DFT results

the (110) rock-salt rubidium hydride surface (#225) (16.8 Å film) was studied in HSE06@PBE, where its ionisation energy equals 3.89 eV.